Q: What does rev-vdW-DF2 give for the surface reaction CH2CHC* → CHCHC* + H* over η2-CuAl(001) (Al/Cu termination, b < c < a setting) (remark: not checked against measurements)?
A: The ΔE_rxn (species adsorbed separately) is 0.56 eV.

Task: estimate the HSE06-D3(BJ)//r2SCAN+rVV10 result for the reaction C2H4(g) → C2H4* (addition to dangling bonds; one C atom bonds to each site) at two top atoms that face each other across a trough (bare Si and bare C) on 4H-SiC(11-20) that is otherwise covered with H (1.07 nm² surface cell) (remark: not checked against measurements).
Answer: reaction energy ΔE, separated reactants → product -3.97 eV

Task: estimate the RPBE//rev-vdW-DF2 result for the reaction CuI* + H* → Cu* + HI* on Al-terminated θ-CuAl2(001) precovered with 19.2 H per nm² (surface cell area 1.46 nm²) (remark: this method puts whole depositions too far uphill; the surface itself rearranges).
Answer: ΔE_rxn (species adsorbed separately) 0.95 eV

Q: What does rev-vdW-DF2 on r2SCAN+rVV10 geometries give for the reaction Si-N + HCl → Si-Cl + H-N of one molecule with one Si-N bond in a-Si4O5N2 (mean value for 3 representative bonds) (remark: the same calculation in r2SCAN+rVV10 missed its lab check on reaction energies; a learned potential made the glass; many such bonds gave no path; at some sites the attacked bond doesn't fully break)?
A: The reaction energy ΔE referenced to the isolated molecule and the bare glass, negative if favorable is 0.90 eV.

Task: estimate the RPBE//rev-vdW-DF2 result for the reaction Al(CH3CH(CH2)CH3)2(dmap)* → Al(CH3CH(CH2)CH3)2* + dmap* on Al-terminated NiAl(100) (dmap: 1-dimethylamino-2-propoxide) (remark: this method puts whole depositions too far uphill).
Answer: ΔE_rxn (species adsorbed separately) -0.45 eV

Q: What does r2SCAN+rVV10 give for the reaction Ta-N + H2 → Ta-H + H-N of one molecule with one Ta-N bond in a-Ta3N5 (one typical site with d(Ta–N) = 2.01 Å, CN(attacked Ta) = 6 N, CN(leaving N) = 4 Ta, ∠Ta–N–Ta = 87°, 94° and 152° to this bond) (remark: this method missed its lab check on reaction energies; a learned potential made the glass; other bonds change too; the search is unsure in glasses with a metal; the attacked bond doesn't fully break)?
A: The reaction energy ΔE referenced to the isolated molecule and the bare glass, negative if favorable is 1.15 eV.

Q: What does optB88-vdW//rev-vdW-DF2 give for the reaction Ru(chd)* → Ru(cyclo[CH2CHCHCHCHCH])* + H* on Ru(10-15) precovered with 13.3 O per nm² (1.35 nm² cell, chd: 1,3-cyclohexadiene) (remark: this method puts whole depositions too far uphill; the layer rearranges into a higher form than its reference, and a lower one may exist; the search may have missed a lower arrangement of the layer)?
A: The ΔE_rxn (species adsorbed separately) is 0.77 eV.

Q: What does rev-vdW-DF2 give for the NiSi(010) surface step CH3C(CH2)NCHCH(ad) → CH2C(CH2)NCHCH(ad) + H(ad) (Ni/Si-terminated, cell edges b < a < c) (remark: not checked against measurements)?
A: The ΔE_rxn (species adsorbed separately) is -0.12 eV.

Task: estimate the rev-vdW-DF2//r2SCAN+rVV10 result for the reaction O-H* + TiCl4 → O-TiCl3* + HCl (first ligand exchange) on hydroxylated α-Al2O3(1-102) surface with 4.1 nm⁻² terminal and 4.1 nm⁻² bridging OH (1.22 nm² supercell) (remark: not checked against measurements; other bonds change too).
Answer: reaction energy with reactants and products at infinite separation -1.41 eV

Q: What does RPBE//r2SCAN+rVV10 give for the etch step (*N)2(*NH)Si(NH2) + HF(g) + HF(g) → (*N)2(*NH)SiF + HF(g) + NH3(g) (HF replacing NH2, with a second HF as the proton's relay) on a-Si3N4 surface model with 4.3 NH2 sites and 4.3 NH sites per nm² (Si center with Si-N distances of 1.71, 1.71, 1.81 and 1.85 Å before reaction, 1.71 Å bond cleaved, 1.16 nm² simulation cell) (remark: not checked against measurements; its edge-sharing tetrahedra may be unusually reactive; one patch of a glass that a learned potential made; one site of one small amorphous model; the surface is metastable, as it has a lower form)?
A: The ΔE_rxn with reactants and products at infinite separation is -1.11 eV.

Task: estimate the rev-vdW-DF2//r2SCAN+rVV10 result for the etch step *PtF5 + *F → PtF6(g) (the Pt is an adatom, and takes F from the terrace) on Pt(111) whose terrace holds 3.7 F atoms per nm² (1.07 nm² surface cell) (remark: not checked against measurements; its electronic state is in doubt; the open-shell product is less sure).
Answer: reaction energy including product desorption 2.70 eV and energy to desorb the gaseous product from its lowest-energy adsorbed form found 2.67 eV

Task: estimate the rev-vdW-DF2 result for the surface reaction CCHCHCCCHCHC_ads → CHCHCCCHCHC_ads + C_ads over Ir(100) (remark: not checked against measurements).
Answer: ΔE_rxn (species adsorbed separately) -0.45 eV

Q: What does HSE06-D3(BJ)//r2SCAN+rVV10 give for the reaction BH3(g) → BH2* + H* (dissociative adsorption) at two top atoms that face each other across a trough (bare Si and bare Si) on Si(110) surface with its remaining dangling bonds terminated by H (1.25 nm² surface cell) (remark: not checked against measurements)?
A: The reaction energy ΔE, separated reactants → product is -2.20 eV.

Q: What does RPBE//r2SCAN+rVV10 give for the reaction CH3* + H* → CH4(g) (recombinative desorption) at facing atoms of two dimer rows (Si-CH3 and Ge-H) on otherwise saturated H/Si(001)-(2×1) surface (2.36 nm² supercell) (remark: not checked against measurements)?
A: The reaction energy to the separated products is 1.43 eV, the reaction energy to the bound products, pre-desorption is 1.51 eV and the desorption energy E_des of the gaseous product is -0.09 eV.

Q: What does r2SCAN+rVV10//rev-vdW-DF2 give for CH3CH2I* dissociation to CH3CHI* + H* on F/Rh(111) with 9.9 F atoms/nm² (surface cell area 1.01 nm²) (remark: not checked against measurements; an adsorbed state may be short-lived; the slab's lower magnetic state isn't used)?
A: The ΔE_rxn (species adsorbed separately) is 0.25 eV.

Q: What does r2SCAN+rVV10//rev-vdW-DF2 give for the Al(CH3CH(CH2)CH3)2Cl* → Al(CH3CH(CH2)CH3)2* + Cl* step on Al-terminated ZrAl3(110) in the D0₂₃ (tI16) structure (remark: this method puts whole depositions too far uphill)?
A: The ΔE_rxn (species adsorbed separately) is -0.09 eV.

Task: estimate the r2SCAN+rVV10//rev-vdW-DF2 result for the reaction Al(iPr-amd)(CH3)* → Al(CH3)* + iPr-amd* on Al-terminated Ni2Al3(10-11) (iPr-amd: N,N'-diisopropylacetamidinate) (remark: this method puts whole depositions too far uphill).
Answer: ΔE_rxn (species adsorbed separately) -0.08 eV

Q: What does RPBE//rev-vdW-DF2 give for the conversion of adsorbed TiF4 and adsorbed SiI3 into adsorbed TiF3 and adsorbed SiFI3 on Si/Ti-terminated Ti5Si3(0001) (remark: this method puts whole depositions too far uphill; the program warned about an electronic state)?
A: The ΔE_rxn (species adsorbed separately) is 1.49 eV.

Task: estimate the r2SCAN on r2SCAN+rVV10 geometries result for the reaction Nb-O + CH3OH → Nb-OCH3 + H-O of one molecule with one Nb-O bond in amorphous Nb2O5 (at one 1.83 Å bond picked as typical, with the attacked Nb bonded to 5 O, and the leaving O to 2 Nb at an angle of 136° to the bond) (remark: the same calculation in r2SCAN+rVV10 missed its lab check on reaction energies; a learned potential made the glass; other bonds change too; the search is unsure in glasses with a metal; the attacked bond doesn't fully break; includes a lasting rearrangement of the glass; the search may have missed a lower form).
Answer: reaction energy ΔE referenced to the isolated molecule and the bare glass, negative if favorable 0.32 eV

Task: estimate the optB88-vdW//rev-vdW-DF2 result for Ta(CH3)NCl2_ad → Ta(CH3)Cl2_ad + N_ad on TaN(10-11) (ε phase, N termination) (remark: this method puts whole depositions too far uphill).
Answer: ΔE_rxn (species adsorbed separately) 0.77 eV

Task: estimate the r2SCAN+rVV10//rev-vdW-DF2 result for the reaction CHC(C)CC* → CCCC* + CH* on Al/Ru-terminated RuAl(110) (remark: not checked against measurements; the slab's lower magnetic state isn't used).
Answer: ΔE_rxn (species adsorbed separately) -1.00 eV

Task: estimate the optB88-vdW//rev-vdW-DF2 result for the step HfCl4* + SiI3* → HfCl3* + SiClI3* on the Si-terminated (210) facet of HfSi (axes b < c < a) (remark: this method puts whole depositions too far uphill; an adsorbate has partly split; a pose with a barely broken bond is lower).
Answer: ΔE_rxn (species adsorbed separately) 0.82 eV

Task: estimate the r2SCAN+rVV10//rev-vdW-DF2 result for H transfer to the surface (SiH4* → SiH3* + H*) on the Si-terminated NbSi2(10-12) slab with a preadsorbed I layer of 5.2 atoms nm⁻² (surface cell area 1.53 nm²) (remark: not checked against measurements; the layer rearranges into a higher form than its reference, and a lower one may exist; an adsorbed state may be short-lived).
Answer: ΔE_rxn (species adsorbed separately) -0.58 eV

Q: What does r2SCAN+rVV10//rev-vdW-DF2 give for the reaction Si2H6* → SiH3SiH2* + H* on Si-terminated tetragonal MoSi2(112) precovered with 6.5 Br per nm² (1.24 nm² cell) (remark: not checked against measurements; the surface itself rearranges; the layer rearranges into a higher form than its reference, and a lower one may exist; the layer has a lower arrangement that the search missed)?
A: The ΔE_rxn (species adsorbed separately) is -0.14 eV.

Q: What does RPBE//rev-vdW-DF2 give for the surface reaction CH3CH2CH2_ads → CH3CHCH2_ads + H_ads on C54-type TiSi2(131) terminated by both Si and Ti atoms (axis convention a < b < c) (remark: not checked against measurements)?
A: The ΔE_rxn (species adsorbed separately) is 0.30 eV.

Task: estimate the r2SCAN+rVV10 result for the ligand transfer F* + AlCl(CH3)2 → Cl* + AlF(CH3)2, which hands Cl to a top Zn atom (originally bonded to 5 F; already with 1 Cl in place of as many F) on (110) surface of ZnF2 (1.65 nm² surface cell) (remark: not checked against measurements).
Answer: ΔEr between separated reactants and separated products, surface in its lowest-lying structure found -0.52 eV

Q: What does r2SCAN+rVV10 give for the reaction AlMe3 → AlMe2* + Me* (dissociative adsorption) on bare m-WO3(001) (1.08 nm² surface cell) (remark: not checked against measurements)?
A: The reaction energy ΔE, separated reactants → product is -0.76 eV.

Q: What does rev-vdW-DF2 on r2SCAN+rVV10 geometries give for the reaction P-O + HCl → P-Cl + H-O of one molecule with one P-O bond in BPSG with an atomic ratio B:P:Si = 3:2:14 (modeled as Si28B6P4O75) (mean value for 3 representative bonds) (remark: the same calculation in r2SCAN+rVV10 missed its lab check on reaction energies; the glass is a bond-switching model)?
A: The reaction energy ΔE referenced to the isolated molecule and the bare glass, negative if favorable is 0.55 eV.

Q: What does r2SCAN+rVV10 give for the reaction Cl* + H* → HCl(g) (recombinative desorption) at two top atoms that face each other across a trough (Al-Cl and Sb-H) on otherwise clean AlSb(110) surface (1.61 nm² surface cell) (remark: not checked against measurements)?
A: The ΔE_rxn (separated products) is 1.37 eV.

Task: estimate the HSE06-D3(BJ)//r2SCAN+rVV10 result for the reaction Mg-O-H* + Sn(NMe2)4 → Mg-O-Sn(NMe2)3* + HNMe2 (next cycle's ligand exchange; following O-H* + MgCp2 → O-Mg(C5H5)* + CpH and then O-Mg(C5H5)* + H2O → O-Mg(OH)* + CpH; the grafted Mg is bonded to two O and one OH of the surface) on hydroxylated α-cristobalite SiO2(101) (single silanols, 4.9 OH/nm²) (1.63 nm² supercell) (remark: not checked against measurements; the reference surface relaxed to a lower form; the starting fragment isn't quite the equation's).
Answer: reaction energy with reactants and products at infinite separation -1.48 eV, ΔE_rxn from separated reactants to products still adsorbed on the surface -2.44 eV and desorption energy E_des of the gaseous product 0.96 eV

Q: What does optB88-vdW//rev-vdW-DF2 give for the reaction SiH3CH3* → CH3* + SiH3* on Si-terminated Mo3Si(110) whose surface already holds 3.7 N(CH3)2 per nm² (surface cell area 1.35 nm²) (remark: not checked against measurements; the layer rearranges into a higher form than its reference, and a lower one may exist; the search may have missed a lower arrangement of the layer)?
A: The ΔE_rxn (species adsorbed separately) is 0.79 eV.

Task: estimate the optB88-vdW//rev-vdW-DF2 result for SiH2I2* dissociation to SiHI2* + H* on the (112) face of Si-terminated tetragonal WSi2 carrying 6.4 CH per nm² (surface cell area 1.24 nm²) (remark: not checked against measurements; the surface itself rearranges; the layer rearranges into a higher form than its reference, and a lower one may exist).
Answer: ΔE_rxn (species adsorbed separately) -0.95 eV